The reaction SiH2Cl2(g) + H* → SiH2Cl* + HCl(g) (exchange with a surface group; the molecule's Cl atom bonds to the surface group's H atom, and the rest of the molecule stays on the surface) at a surface N atom on hydrogen-covered AlN(000-1) (3/4-monolayer H on the top-layer atoms, 1.00 nm² in-plane cell) was studied in RPBE//r2SCAN+rVV10 (remark: not checked against measurements), where its pre-reaction adsorption energy (negative = energetically favorable) equals -0.43 eV, its reaction energy after byproduct desorption, relative to the separated reactants equals 0.70 eV, its reaction energy from isolated reactants to adsorbed products (before desorption) equals 0.74 eV and its energy of desorption of the volatile reaction product equals -0.04 eV.